DFT results

orthorhombic MnZnTe₂ (#47) by revTPSS -> average DOS within approximately ±0.4 eV of the Fermi level 0.251 states/eV per atom, highest spin magnetic moment among all atomic sites 4.051 Bohr magnetons